compound & symmetry & system & functional & remark & result \\
\hline
orthorhombic Ga$_{3}$BP$_{4}$ & #25 & - & DFT-LDA & - & cell volume per atom 17 Å³ per atom \\
rhombohedral YSc$_{3}$GaN$_{5}$ & #160 & - & PBE0+SOC & - & calculated bandgap energy 2.0 eV \\
tetragonal V$_{3}$Al & #123 & -2.4% biaxial strain in the (100) plane & HSE & - & cell volume per atom 13 Å³ per atom \\
orthorhombic CN & #58 & +0.5% biaxial strain in the (010) plane & DD-r2SCANH & - & calculated bandgap energy 5.6 eV \\
tetragonal GaAl$_{4}$As$_{4}$P & #119 & - & GFN1-xTB (tight binding) & - & VRH shear modulus G 30.43 GPa; aggregate Young's modulus Y (VRH) 78.99 GPa; c$_{11}$ 112.6 GPa; c$_{12}$ 30.70 GPa; c$_{13}$ 52.13 GPa; c$_{33}$ 91.53 GPa \\
Rb2Ag2HfS4 & C222 & - & AM05 & - & calculated bandgap energy 1.8 eV \\
rhombohedral Ga$_{7}$P$_{3}$As$_{4}$ & #160 & - & PBEsol+D3 & doubtful: it includes the strain energy of another functional's geometry & E$_{form}$ -0.4 eV per atom \\
Lu2SiSe & P4/mmm & - & r²SCAN & - & E$_{form}$ -1.4 eV per atom \\
monoclinic NbAl & #11 & - & r²SCAN & - & DOS within ~0.2 eV of E$_{F}$ 0.493 states/eV per atom; average Fermi velocity 4.559 10⁵ m/s; VRH shear modulus G 66.87 GPa; aggregate Young's modulus Y (VRH) 174.9 GPa; isotropic Poisson ratio (VRH) 0.307; polycrystalline longitudinal sound velocity 6.348 km s⁻¹ \\
trigonal BaHfAs$_{2}$O$_{8}$ & #147 & - & HSE & - & E$_{form}$ -2.3 eV per atom \\
trigonal CaNi$_{2}$LiZn$_{2}$ & #164 & - & HSE03 & - & DOS within ~0.2 eV of E$_{F}$ 0.390 states/eV per atom \\
trigonal Ta$_{2}$CuCS$_{2}$ & #156 & - & GGA-PBEsol & - & E$_{form}$ -0.8 eV per atom \\